DFT results

Formula; Symmetry; System; Functional; Remark; Result
Mg6CrMnO8; P4/mmm; -; PBEsol+DMFT; -; "largest lasting moment of a d shell in the paramagnet 4.816 μB; largest instantaneous moment of a d shell 4.834 μB"
CaZnSn; F4̄3m, No. 216; Cd-for-Sn substitution, 1 in 8; DFT (PBEsol); -; substitution energy 1.18 eV
ordered Ga₀.₆₂₅Al₀.₃₇₅As; P4̄m2, No. 115; -; DFT (PBEsol); -; "theoretical widest gap near the Fermi level 0.894 eV; theoretical gap between filled and empty levels 0.894 eV"
ZrPtSe2Te2; P-3m1; -; HISS; -; density of states within about 0.4 eV of the Fermi level 0.172 states/eV per atom
Ga₂Al₅N₇; C2/m, No. 12; (1 0 0) slab, 9.1 Å film; HSE06 hybrid DFT; doubtful: the cells may differ in a second way, such as a distortion that only some of them made, so their differences needn't come from the stated change; electron affinity 2.39 eV
Ti₄CN₃; Cmmm, No. 65; F-for-N substitution (site 1 of 2), 16.7% F; r2SCAN meta-GGA; -; density of states within about 0.4 eV of the Fermi level 0.333 states/eV per atom
ordered Sc₀.₇₅In₀.₂₅N; Cmmm, No. 65; neutral In on the Sc site (site 3 of 3), 32-atom cell; HSE06 hybrid DFT; -; "theoretical widest gap near the Fermi level 2.161 eV; theoretical gap between filled and empty levels 2.161 eV"
MgSc₄PtCu₂; R3̄m, No. 166; neutral Sc vacancy (8-fold site), 32-atom cell; r²SCAN-L; -; density of states within about 0.4 eV of the Fermi level 0.806 states/eV per atom
Ni₆InPdSn₃Sb; Pmm2, No. 25; -; DFT (PBEsol); -; formation energy -0.23 eV per atom
Zr₂NbMoS₈; Imm2, No. 44; neutral S vacancy (site 1 of 4), 24-atom cell, from the pure elements; PET-MAD-S 1.6 (machine-learned potential); doubtful: it includes the strain energy of another functional's geometry; formation energy 2.92 eV
Al6C3N2; R-3m; Te substituting for N, 1 in 8; DFT (PBEsol); -; substitution energy 5.76 eV
Sr4In2N; I41/amd; B substituting for N, 1 in 4; HSE06 hybrid DFT; doubtful: a missing or small moment may come from starting with too little spin, or none; substitution energy 4.67 eV
L12 ZrAl₃; -; -; SCAN; -; density of states within about 0.4 eV of the Fermi level 0.408 states/eV per atom
Ta4MoSe10; Cm; -; HSE06+D3(BJ); -; density of states within about 0.4 eV of the Fermi level 0.444 states/eV per atom
LaIrGeN; P4/nmm, No. 129; -; DFT (PBEsol); -; volume 17.1 Å³ per atom
Mn₂Ga₂Si; -; (0001)-cut slab, about 10 Å thick (on the ordered crystal's own axes); DFT-LDA; -; work function 4.65 eV
Hf₄CoBi₂; C2/c, No. 15; -; HSE03; -; density of states within about 0.4 eV of the Fermi level 0.573 states/eV per atom
Nb₃Al₂C; P4₁32, No. 213; -; MS-PBEl; -; formation energy -0.51 eV per atom
In₄N₂PAs; P1, No. 1; -; HSE12s; -; density of states within about 0.4 eV of the Fermi level 0.093 states/eV per atom
Pd₃S₂; R32, No. 155; -; DFT (PBEsol); -; volume 16.7 Å³ per atom
NbW₈; I4/mmm, No. 139; (1 0 0) slab, 19.0 Å film; HSE12; -; density of states within about 0.2 eV of the Fermi level 0.422 states/eV per atom
Hf₅Ru₄Zn; P4/mmm, No. 123; neutral Zn vacancy, 40-atom cell; r2SCAN meta-GGA; -; density of states within about 0.4 eV of the Fermi level 0.304 states/eV per atom
AlB2; P6/mmm; Au substituting for Al, 4.17% Au; SOGGA; -; density of states within about 0.4 eV of the Fermi level 0.135 states/eV per atom
CsNaPtAs₂; C2/c, No. 15; neutral Na vacancy, 30-atom cell; r2SCAN meta-GGA; -; "theoretical widest gap near the Fermi level 1.021 eV; theoretical gap between filled and empty levels 0.000 eV"
RuPt4Pd3; I4/mmm; (100) surface, 9.7 Å film; r2SCAN meta-GGA; -; surface energy 2.12 J/m²
MgFe₃C; Pm3̄m, No. 221; neutral Mg vacancy, 35-atom cell, from the pure elements; DFT (PBEsol); -; formation energy 2.71 eV
thortveitite (Sc₂Si₂O₇); -; H-for-O substitution (site 3 of 3), 1 in 21; DFT (PBEsol); -; substitution energy 6.47 eV
As2S2Se; -; Zn substituting for As (site 2 of 2) in a sheet, 1 in 8; WC; -; "theoretical widest gap near the Fermi level 1.723 eV; theoretical gap between filled and empty levels 0.115 eV"
KSnF₃; R3̄, No. 148; (101̄1) slab, 5.3 Å film; DFT-LDA; doubtful: it includes the strain energy of another functional's geometry; surface energy 0.50 J/m²
InAlTe₃; R3m, No. 160; Sn-for-Al substitution, 1 in 7; HSE06 hybrid DFT; -; density of states within about 0.4 eV of the Fermi level 0.164 states/eV per atom
Fr₂AgInCl₆; Fm3̄m, No. 225; Zn-for-In substitution, 1 in 4; r²SCAN+rVV10; doubtful; "net spin moment of the cell 0.250 μB; largest spin moment on one atom 0.035 μB"
NbRhPt₃; Cmcm, No. 63; -; PET-OMat-S (machine-learned potential); -; lowest optical phonon at the zone centre (negative if imaginary) 69.65 cm⁻¹